compound & case & functional & remark & C 1s XPS peak position on a binding-energy scale zeroed at the adsorbate-free surface's vacuum level and calibrated with one measured line [eV] \\
\hline
α-cristobalite SiO2(101) with 4.9 single silanols per nm² & C atom (in C4H11NSi; bonded to 3 H and N; one of 2 alike) of the adsorbed product of the step O-SiMe2(NMe2)* + H → O-SiMe(NMe2)(CH2)* + H2 (earlier: SiMe2(NMe2)2 binds at O-H and loses NMe2 as HNMe2), coverage 0.61 per nm² & PBEsol ΔSCF on r2SCAN+rVV10 geometries & its lab check passed, but had no case like this; the product may have lower forms & 291.16 \\